Formula  Space group  Case  Functional  Remark  Result
amorphous InGaZnO4 of low density (4.75 g/cm³)  -  Ga atom (bonded to 4 O; 3.67 Å from the defect) at an O vacancy (charge 0; the missing O was bonded to 2 In and 1 Ga; nearest metals In at 1.5 Å, Ga at 1.9 Å, Zn at 3.0 Å, In at 3.1 Å and Ga at 3.4 Å)  LAK on r²SCAN geometries  such values missed their lab check; a learned potential made the glass; includes a lasting rearrangement of the glass  quadrupole coupling C_Q of ⁷¹Ga -23.1 MHz
polar orthorhombic hafnium oxide  Pca2_1  O_i center, charge +1, spin 1/2, about C1 symmetry, nucleus: O with 3 Hf at 2.04 to 2.17 Å, 2.43 Å from the atom with the most spin  HSE06  this charge is never the stable one; the electron may be partly the host's own  net p spin on the atom (in its PAW sphere) 0.040 electrons
dried amorphous SiO2, with strained, exposed Si and 1.4 free OH per nm²  -  C atom (bonded to 3 H and O) of intact adsorbed SiMe3(OMe), coverage 0.69 per nm²  HSE06 ΔSCF on r²SCAN+rVV10 geometries  not checked against measurements; one small patch, and a learned potential made the glass; the surface is metastable, as it has a lower form  core-level C 1s binding-energy shift (relative to C bonded to 3 H and O in gaseous SiMe3(OMe)) 1.11 eV
corundum (alumina)  -  C_O center, charge -1, spin 1/2, about C2 symmetry, nucleus: C with 4 Al at 1.88 to 1.97 Å, part of the defect and with the most spin  r²SCAN on HSE06 geometries  -  net spin on the atom (in its Voronoi cell) 0.739 electrons
the reaction CH2CH* → CH2C* + H* on Ru(10-15)  -  -  rev-vdW-DF2  this method missed its lab check  activation barrier from the adsorbed reactant 0.31 eV